Relaxed structures from a DFT study of CHCHCCH(O)CH2CHCC adsorbed on Rh(100)

They can include metastable forms and reference structures, such as a clean host or a free molecule. Learned potentials proposed many of the starting structures, and made any amorphous part.

A slab (C8H6ORh80), relaxed in rev-vdW-DF2 with the first 48 atoms held:
95
Lattice="10.7803 0 0 0 10.7803 0 0 0 25" pbc="T T F"
Rh 0 0 6
Rh 2.695 0 6
Rh 5.39 0 6
Rh 8.085 0 6
Rh 0 2.695 6
Rh 2.695 2.695 6
Rh 5.39 2.695 6
Rh 8.085 2.695 6
Rh 0 5.39 6
Rh 2.695 5.39 6
Rh 5.39 5.39 6
Rh 8.085 5.39 6
Rh 0 8.085 6
Rh 2.695 8.085 6
Rh 5.39 8.085 6
Rh 8.085 8.085 6
Rh 1.347 1.347 7.906
Rh 4.043 1.347 7.906
Rh 6.738 1.347 7.906
Rh 9.433 1.347 7.906
Rh 1.347 4.043 7.906
Rh 4.043 4.043 7.906
Rh 6.738 4.043 7.906
Rh 9.433 4.043 7.906
Rh 1.347 6.738 7.906
Rh 4.043 6.738 7.906
Rh 6.738 6.738 7.906
Rh 9.433 6.738 7.906
Rh 1.347 9.433 7.906
Rh 4.043 9.433 7.906
Rh 6.738 9.433 7.906
Rh 9.433 9.433 7.906
Rh 0 0 9.811
Rh 2.695 0 9.811
Rh 5.39 0 9.811
Rh 8.085 0 9.811
Rh 0 2.695 9.811
Rh 2.695 2.695 9.811
Rh 5.39 2.695 9.811
Rh 8.085 2.695 9.811
Rh 0 5.39 9.811
Rh 2.695 5.39 9.811
Rh 5.39 5.39 9.811
Rh 8.085 5.39 9.811
Rh 0 8.085 9.811
Rh 2.695 8.085 9.811
Rh 5.39 8.085 9.811
Rh 8.085 8.085 9.811
Rh 4.031 1.348 11.726
Rh 6.736 1.345 11.701
Rh 1.331 1.353 11.727
Rh 9.428 1.351 11.733
Rh 1.342 4.044 11.724
Rh 4.045 4.03 11.73
Rh 6.74 4.038 11.723
Rh 9.434 4.043 11.721
Rh 4.046 6.723 11.736
Rh 6.729 6.739 11.739
Rh 9.435 6.736 11.723
Rh 1.363 6.756 11.74
Rh 4.051 9.428 11.728
Rh 6.734 9.414 11.726
Rh 9.434 9.438 11.728
Rh 1.371 9.441 11.751
Rh 10.77 0.003 13.547
Rh 0 5.388 13.547
Rh 2.684 5.387 13.536
Rh 5.398 5.368 13.541
Rh 8.093 5.387 13.547
Rh 8.101 8.067 13.541
Rh 2.682 2.701 13.609
Rh 8.074 2.711 13.626
Rh 10.774 2.706 13.55
Rh 2.648 8.07 13.64
Rh 5.446 8.057 13.612
Rh 10.771 8.084 13.554
Rh 2.631 10.76 13.638
Rh 8.101 10.756 13.642
Rh 5.423 10.739 13.664
Rh 5.361 2.708 13.765
C 6.822 1.515 14.603
C 4.018 10.63 15.119
C 3.93 2.392 15.197
O 4.069 8.208 15.168
C 6.53 0.408 15.37
C 3.488 1.083 15.611
H 3.836 3.191 15.948
C 4.161 9.397 15.973
H 6.059 8.469 16.384
H 2.815 1.034 16.481
C 6.396 10.58 16.57
H 3.326 9.347 16.701
C 5.525 9.37 16.753
H 6.937 0.198 17.435
H 5.335 9.203 17.823

A slab (C8H6ORh80), relaxed in rev-vdW-DF2 with the first 48 atoms held:
95
Lattice="10.7803 0 0 0 10.7803 0 0 0 25" pbc="T T F"
Rh 0 0 6
Rh 2.695 0 6
Rh 5.39 0 6
Rh 8.085 0 6
Rh 0 2.695 6
Rh 2.695 2.695 6
Rh 5.39 2.695 6
Rh 8.085 2.695 6
Rh 0 5.39 6
Rh 2.695 5.39 6
Rh 5.39 5.39 6
Rh 8.085 5.39 6
Rh 0 8.085 6
Rh 2.695 8.085 6
Rh 5.39 8.085 6
Rh 8.085 8.085 6
Rh 1.347 1.347 7.906
Rh 4.043 1.347 7.906
Rh 6.738 1.347 7.906
Rh 9.433 1.347 7.906
Rh 1.347 4.043 7.906
Rh 4.043 4.043 7.906
Rh 6.738 4.043 7.906
Rh 9.433 4.043 7.906
Rh 1.347 6.738 7.906
Rh 4.043 6.738 7.906
Rh 6.738 6.738 7.906
Rh 9.433 6.738 7.906
Rh 1.347 9.433 7.906
Rh 4.043 9.433 7.906
Rh 6.738 9.433 7.906
Rh 9.433 9.433 7.906
Rh 0 0 9.811
Rh 2.695 0 9.811
Rh 5.39 0 9.811
Rh 8.085 0 9.811
Rh 0 2.695 9.811
Rh 2.695 2.695 9.811
Rh 5.39 2.695 9.811
Rh 8.085 2.695 9.811
Rh 0 5.39 9.811
Rh 2.695 5.39 9.811
Rh 5.39 5.39 9.811
Rh 8.085 5.39 9.811
Rh 0 8.085 9.811
Rh 2.695 8.085 9.811
Rh 5.39 8.085 9.811
Rh 8.085 8.085 9.811
Rh 1.347 1.345 11.727
Rh 4.034 1.339 11.739
Rh 6.718 1.365 11.736
Rh 9.432 1.355 11.722
Rh 6.747 4.031 11.718
Rh 9.437 4.028 11.701
Rh 1.368 4.056 11.746
Rh 1.37 6.73 11.738
Rh 4.044 6.731 11.739
Rh 6.756 6.737 11.722
Rh 9.44 6.736 11.713
Rh 1.347 9.426 11.73
Rh 4.038 9.402 11.747
Rh 6.734 9.431 11.716
Rh 9.424 9.45 11.69
Rh 4.053 4.051 11.76
Rh 8.087 0.008 13.542
Rh 10.764 0.003 13.541
Rh 0.005 2.688 13.546
Rh 8.127 5.367 13.523
Rh 8.111 8.117 13.523
Rh 2.676 10.771 13.541
Rh 5.399 10.76 13.539
Rh 2.667 2.667 13.623
Rh 8.1 2.69 13.551
Rh 5.474 5.333 13.602
Rh 10.769 5.346 13.639
Rh 10.737 8.129 13.631
Rh 5.41 8.166 13.604
Rh 5.428 2.643 13.685
Rh 2.772 8.156 13.74
Rh 2.772 5.322 13.892
C 0.816 6.746 14.658
O 5.862 6.787 15.077
C 3.928 2.552 15.171
C 2.101 6.747 15.17
C 4.291 5.054 15.252
C 4.585 3.706 15.67
H 3.925 1.648 15.796
C 2.847 7.693 15.903
C 4.935 6.198 16.034
H 2.276 8.499 16.381
H 5.26 3.584 16.533
C 4.071 7.272 16.668
H 5.58 5.767 16.824
H 4.722 8.136 16.885
H 3.718 6.895 17.649

A slab (C8H6ORh80), relaxed in rev-vdW-DF2 with the first 48 atoms held:
95
Lattice="10.7803 0 0 0 10.7803 0 0 0 25" pbc="T T F"
Rh 0 0 6
Rh 2.695 0 6
Rh 5.39 0 6
Rh 8.085 0 6
Rh 0 2.695 6
Rh 2.695 2.695 6
Rh 5.39 2.695 6
Rh 8.085 2.695 6
Rh 0 5.39 6
Rh 2.695 5.39 6
Rh 5.39 5.39 6
Rh 8.085 5.39 6
Rh 0 8.085 6
Rh 2.695 8.085 6
Rh 5.39 8.085 6
Rh 8.085 8.085 6
Rh 1.347 1.347 7.906
Rh 4.043 1.347 7.906
Rh 6.738 1.347 7.906
Rh 9.433 1.347 7.906
Rh 1.347 4.043 7.906
Rh 4.043 4.043 7.906
Rh 6.738 4.043 7.906
Rh 9.433 4.043 7.906
Rh 1.347 6.738 7.906
Rh 4.043 6.738 7.906
Rh 6.738 6.738 7.906
Rh 9.433 6.738 7.906
Rh 1.347 9.433 7.906
Rh 4.043 9.433 7.906
Rh 6.738 9.433 7.906
Rh 9.433 9.433 7.906
Rh 0 0 9.811
Rh 2.695 0 9.811
Rh 5.39 0 9.811
Rh 8.085 0 9.811
Rh 0 2.695 9.811
Rh 2.695 2.695 9.811
Rh 5.39 2.695 9.811
Rh 8.085 2.695 9.811
Rh 0 5.39 9.811
Rh 2.695 5.39 9.811
Rh 5.39 5.39 9.811
Rh 8.085 5.39 9.811
Rh 0 8.085 9.811
Rh 2.695 8.085 9.811
Rh 5.39 8.085 9.811
Rh 8.085 8.085 9.811
Rh 1.358 1.337 11.714
Rh 4.036 1.349 11.725
Rh 6.742 1.357 11.726
Rh 9.442 1.352 11.73
Rh 1.351 4.038 11.726
Rh 4.039 4.039 11.722
Rh 6.73 4.045 11.725
Rh 9.447 4.06 11.741
Rh 1.333 6.729 11.724
Rh 4.036 6.739 11.729
Rh 9.417 6.737 11.725
Rh 1.354 9.433 11.725
Rh 4.042 9.434 11.721
Rh 6.736 9.437 11.744
Rh 9.409 9.437 11.738
Rh 6.752 6.756 11.755
Rh 5.376 0.008 13.547
Rh 2.704 2.691 13.549
Rh 5.375 2.694 13.544
Rh 5.372 5.395 13.524
Rh 5.361 8.104 13.55
Rh 0.008 10.767 13.541
Rh 8.076 0.038 13.551
Rh 0.059 2.641 13.634
Rh 2.703 5.39 13.614
Rh 8.065 8.104 13.634
Rh 10.764 8.111 13.562
Rh 2.697 10.763 13.552
Rh 8.037 2.676 13.674
Rh 8.004 5.464 13.674
Rh 2.657 8.059 13.651
Rh 0.013 5.381 13.823
C 9.756 3.879 14.634
C 2.322 6.702 15.148
C 8.478 4.004 15.151
C 10.575 6.982 15.195
C 1 6.356 15.639
O 8.383 8.045 15.558
C 7.89 5.08 15.857
H 3.135 6.633 15.891
H 6.834 4.994 16.125
C 9.385 7.236 16.115
H 0.966 5.743 16.555
C 8.741 5.967 16.752
H 9.804 7.817 16.969
H 9.547 5.363 17.202
H 8.108 6.336 17.573

A slab (C8H6ORh80), relaxed in rev-vdW-DF2 with the first 48 atoms held:
95
Lattice="10.7803 0 0 0 10.7803 0 0 0 25" pbc="T T F"
Rh 0 0 6
Rh 2.695 0 6
Rh 5.39 0 6
Rh 8.085 0 6
Rh 0 2.695 6
Rh 2.695 2.695 6
Rh 5.39 2.695 6
Rh 8.085 2.695 6
Rh 0 5.39 6
Rh 2.695 5.39 6
Rh 5.39 5.39 6
Rh 8.085 5.39 6
Rh 0 8.085 6
Rh 2.695 8.085 6
Rh 5.39 8.085 6
Rh 8.085 8.085 6
Rh 1.347 1.347 7.906
Rh 4.043 1.347 7.906
Rh 6.738 1.347 7.906
Rh 9.433 1.347 7.906
Rh 1.347 4.043 7.906
Rh 4.043 4.043 7.906
Rh 6.738 4.043 7.906
Rh 9.433 4.043 7.906
Rh 1.347 6.738 7.906
Rh 4.043 6.738 7.906
Rh 6.738 6.738 7.906
Rh 9.433 6.738 7.906
Rh 1.347 9.433 7.906
Rh 4.043 9.433 7.906
Rh 6.738 9.433 7.906
Rh 9.433 9.433 7.906
Rh 0 0 9.811
Rh 2.695 0 9.811
Rh 5.39 0 9.811
Rh 8.085 0 9.811
Rh 0 2.695 9.811
Rh 2.695 2.695 9.811
Rh 5.39 2.695 9.811
Rh 8.085 2.695 9.811
Rh 0 5.39 9.811
Rh 2.695 5.39 9.811
Rh 5.39 5.39 9.811
Rh 8.085 5.39 9.811
Rh 0 8.085 9.811
Rh 2.695 8.085 9.811
Rh 5.39 8.085 9.811
Rh 8.085 8.085 9.811
Rh 6.747 1.343 11.713
Rh 9.426 1.342 11.744
Rh 1.362 1.364 11.71
Rh 4.042 1.374 11.712
Rh 1.346 4.04 11.729
Rh 4.045 4.043 11.722
Rh 6.741 4.037 11.73
Rh 9.425 4.025 11.737
Rh 4.046 6.729 11.719
Rh 6.758 6.744 11.75
Rh 9.428 6.729 11.738
Rh 1.33 6.751 11.737
Rh 1.335 9.429 11.727
Rh 4.041 9.431 11.718
Rh 6.745 9.411 11.734
Rh 9.421 9.432 11.734
Rh 2.707 0.003 13.527
Rh 2.7 2.706 13.55
Rh 0.012 5.393 13.538
Rh 2.697 5.389 13.546
Rh 8.081 5.372 13.548
Rh 2.702 8.08 13.546
Rh 5.363 8.068 13.536
Rh 0.029 2.713 13.621
Rh 5.408 2.711 13.645
Rh 5.381 5.386 13.55
Rh 8.073 8.037 13.646
Rh 0.062 8.074 13.647
Rh 0.099 10.767 13.561
Rh 5.316 10.775 13.579
Rh 8.11 2.72 13.819
Rh 8.07 10.711 13.775
C 6.693 1.59 14.701
C 9.623 10.744 15.094
C 6.52 0.314 15.2
C 9.561 2.5 15.227
O 9.481 8.3 15.235
C 10.104 1.223 15.587
H 6.446 9.037 15.627
C 7.089 9.924 15.737
H 9.648 3.303 15.973
C 9.521 9.526 15.98
H 0.034 1.192 16.429
H 10.386 9.458 16.671
C 8.202 9.738 16.75
H 7.984 8.865 17.383
H 8.319 10.624 17.393

A slab (C8H6ORh80), relaxed in rev-vdW-DF2 with the first 48 atoms held:
95
Lattice="10.7803 0 0 0 10.7803 0 0 0 25" pbc="T T F"
Rh 0 0 6
Rh 2.695 0 6
Rh 5.39 0 6
Rh 8.085 0 6
Rh 0 2.695 6
Rh 2.695 2.695 6
Rh 5.39 2.695 6
Rh 8.085 2.695 6
Rh 0 5.39 6
Rh 2.695 5.39 6
Rh 5.39 5.39 6
Rh 8.085 5.39 6
Rh 0 8.085 6
Rh 2.695 8.085 6
Rh 5.39 8.085 6
Rh 8.085 8.085 6
Rh 1.347 1.347 7.906
Rh 4.043 1.347 7.906
Rh 6.738 1.347 7.906
Rh 9.433 1.347 7.906
Rh 1.347 4.043 7.906
Rh 4.043 4.043 7.906
Rh 6.738 4.043 7.906
Rh 9.433 4.043 7.906
Rh 1.347 6.738 7.906
Rh 4.043 6.738 7.906
Rh 6.738 6.738 7.906
Rh 9.433 6.738 7.906
Rh 1.347 9.433 7.906
Rh 4.043 9.433 7.906
Rh 6.738 9.433 7.906
Rh 9.433 9.433 7.906
Rh 0 0 9.811
Rh 2.695 0 9.811
Rh 5.39 0 9.811
Rh 8.085 0 9.811
Rh 0 2.695 9.811
Rh 2.695 2.695 9.811
Rh 5.39 2.695 9.811
Rh 8.085 2.695 9.811
Rh 0 5.39 9.811
Rh 2.695 5.39 9.811
Rh 5.39 5.39 9.811
Rh 8.085 5.39 9.811
Rh 0 8.085 9.811
Rh 2.695 8.085 9.811
Rh 5.39 8.085 9.811
Rh 8.085 8.085 9.811
Rh 1.358 1.329 11.721
Rh 4.061 1.327 11.734
Rh 6.75 1.372 11.744
Rh 9.431 1.365 11.721
Rh 1.33 4.04 11.718
Rh 4.045 4.03 11.72
Rh 1.34 6.737 11.72
Rh 4.035 6.734 11.709
Rh 9.426 6.748 11.725
Rh 6.735 6.756 11.731
Rh 1.357 9.413 11.697
Rh 4.042 9.427 11.718
Rh 9.429 9.432 11.726
Rh 6.741 9.457 11.728
Rh 6.755 4.04 11.769
Rh 9.407 4.045 11.768
Rh 2.667 2.698 13.534
Rh 0.008 5.411 13.549
Rh 2.688 5.395 13.539
Rh 5.36 5.406 13.532
Rh 2.693 8.074 13.541
Rh 10.773 8.066 13.545
Rh 2.708 10.757 13.542
Rh 0.035 2.729 13.632
Rh 5.24 2.701 13.582
Rh 8.081 5.482 13.554
Rh 5.372 8.091 13.611
Rh 0.079 10.689 13.62
Rh 5.364 0.018 13.658
Rh 8.139 0.052 13.702
Rh 8.044 8.148 13.669
Rh 8.04 2.939 13.993
C 9.63 0.935 14.647
C 6.769 0.261 15.18
C 9.674 2.204 15.198
O 6.366 2.683 15.227
C 6.676 8.491 15.154
C 6.242 9.791 15.622
H 6.616 7.678 15.897
C 6.612 1.513 16.027
C 8.794 2.818 16.094
H 9.006 3.822 16.465
H 5.568 9.795 16.496
H 5.721 1.373 16.674
C 7.826 1.938 16.892
H 8.351 1.049 17.278
H 7.446 2.511 17.749
